Calculated properties

| Formula | Symmetry | System | Functional | Result |
|---|---|---|---|---|
| monoclinic Ca3YAlGeTe2O14 | C2/m | - | hybrid DFT (HSE06) | theoretical band-gap energy 3.63 eV |
| orthorhombic CsRbInSb2 | Cmcm | - | hybrid DFT (HSE06) | theoretical direct band gap 1.02 eV; theoretical Eg (with SOC) 1.02 eV |
| tetragonal Ti2RuO6 | P4_2/mnm | - | DFT (r2SCAN) | lowest zone-center optical phonon frequency 70 cm-1 |
| hexagonal ReIrB | P6_3mc | - | Meep, on r²SCAN | dense-line contrast of the mask 94.1 %; mask ΔBF between two pitches 7.8 nm |
| CuFeRh4O8 | F-43m | temperature: 300 | Boltzmann equation in PET-OMat, on a structure that the potential relaxed and DFT didn't | relative coherence contribution to the lattice thermal conductivity at room temperature (BTE, machine-learned potential) 3.90 %; four-phonon scattering rate normalized to the total rate for heat-carrying phonons at room temperature (BTE with MLP force constants) 11.2 %; phonon mean free path at which the normalized cumulative κL reaches 0.5 (BTE with an MLFF, T = 300 K) 36.7 nm; aa component of the lattice thermal conductivity tensor at room temperature (phonon Boltzmann equation, ML interatomic potential) 9.40 W/(m·K); lattice thermal conductivity along the b axis at room temperature from the Boltzmann transport equation with a machine-learning potential 9.40 W/(m·K); c-axis lattice thermal conductivity at room temperature from the Boltzmann transport equation with a machine-learned potential 9.40 W/(m·K) |
| (NO)(BF4) | P212121 | - | r²SCAN+rVV10 | enthalpy of formation -2.08 eV/atom |
| hexagonal Y2ZrNb2B10(0001) slab | P6mm | - | DFT (r2SCAN) | surface formation energy 2.74 J m⁻² |
| monoclinic Ba2CdTe4(1 0 -1) slab | Pc | - | r²SCAN+rVV10 | surface formation energy 0.46 J m⁻² |